DFT results

Q: What does r2SCAN+U+rVV10 give for CsMnCl4 (space group P4/mmm)?
A: The net spin moment is 0.67 μB/atom.

Task: estimate the r2SCAN result for KLi2F3 (space group Immm).
Answer: net spin moment 0.00 μB/atom

Task: estimate the r2SCAN result for Br1 C1 Sc2 (space group #194).
Answer: max. atomic moment 0.09 μ_B, μ<sub>0M</sub> 0.07 T, magnitude of the spin polarisation of the Fermi-level density of states 34 % and magnetic energy difference ΔE = E<sub>other</sub> − E<sub>FM</sub> (lowest-energy other order) 5.8 meV per magnetic atom

Q: What does r2SCAN give for Mn6NiZnSn (space group P3m1)?
A: The volume per atom is 14.7 Å^3/atom.

Task: estimate the r2SCAN result for MnCo3Si2 (space group P-3m1).
Answer: calculated band gap 0.00 eV

Task: estimate the PBE result for As4 Fe1 Mn3 Sr2 (space group #156).
Answer: crystallographic density D<sub>x</sub> 5.28 g/cc, energy above the convex hull of competing phases 91 meV/atom, cohesive energy (E<sub>coh</sub>) 3.69 eV/atom and electronic density of states at the Fermi level N(E<sub>F</sub>) 0.43 per eV per atom

Task: estimate the r2SCAN result for Co1 K1 O2 (space group #129).
Answer: calculated smallest direct gap 1.51 eV

Task: estimate the r2SCAN result for hexagonal HfRuP.
Answer: formation energy -1.14 eV/atom